Q: What does RPBE give for Cu occupying Ir sites at the coincidence-lattice interface of IrAl(110) against Ta-terminated TaN(0001) (WC structure) (Γ = 1/1.14 atoms/nm², 9:16 interface supercell, twisted by 5.9°, TaN lattice strained -0.4% and -4.2%) (remark: not checked against measurements; an idealized interface, with no sites tried inside the TaN)?
A: The E<sub>seg</sub>,min (from a substitutional site in bulk IrAl, negative if bound) is 0.04 eV.